Calculated properties

formula & system & method & remark & ΔBE(Ga 2p3/2) vs. the substrate peak [eV] & initial-state contribution to the substrate-referenced gallium 2p3/2 binding-energy shift [eV] & screening component of the substrate-referenced gallium 2p3/2 binding-energy shift [eV] \\
\hline
hydroxylated β-Ga2O3(010), with 5.8 terminal OH and 5.8 bridging OH per nm² & surface Ga atom (bonded to 5 O, and to Cl of the adsorbate; 1.7 Å below the adsorbate-free surface's top heavy atom) beside reacted HCl (split into Cl (on Ga) and H (on O)), coverage 0.73 per nm² & r2SCAN ΔSCF on r2SCAN+rVV10 geometries & its lab check passed, but had no case like this; other products may be lower & 0.00 & -0.12 & 0.12 \\